Calculated properties

Q: What does PBE0-D3(BJ)//ωB97X-D3(BJ) give for gaseous Ru(vtms)(CO)3 (name: tricarbonyl(vinyltrimethylsilane)ruthenium) (remark: not checked against measurements)?
A: The ionization energy without geometry relaxation is 7.69 eV, the IE_ad is 6.99 eV, the vertical first electron affinity is 0.44 eV, the adiabatic electron affinity (AEA) for forming the rearranged anion is 1.80 eV and the VDE of the anion after isomerisation is 2.38 eV.

Task: estimate the CCSD(T)//ωB97X-D3(BJ) result for gaseous YCl2(OtBu) (name: (tert-butoxo)dichloroyttrium) (remark: not checked against measurements).
Answer: ionization energy without geometry relaxation 10.31 eV, IE_ad 9.50 eV, vertical first electron affinity 0.95 eV, EA (adiabatic) 1.14 eV and vertical photodetachment energy of the anion 1.36 eV

Q: What does PBE0-D3(BJ)//ωB97X-D3(BJ) give for gaseous Zr(GeH3)(NMe2)3 (name: tris(dimethylamido)(germyl)zirconium) (remark: not checked against measurements)?
A: The ionization energy without geometry relaxation is 7.59 eV, the IE_ad is 7.12 eV, the EA (adiabatic) is 0.16 eV and the vertical photodetachment energy of the anion is 0.64 eV.

Q: What does CCSD(T)//ωB97X-D3(BJ) give for gaseous Ta(OEt)2 (name: diethoxotantalum) (remark: not checked against measurements; a ground state's spin is unsure)?
A: The ionization energy without geometry relaxation is 6.72 eV, the IE_ad is 6.55 eV, the vertical first electron affinity is 0.25 eV, the EA (adiabatic) is 0.37 eV and the vertical photodetachment energy of the anion is 0.48 eV.